DFT results

[GGA-PBEsol] CdZn₃O₄ in P-4m2: formation enthalpy = -1.33 eV per atom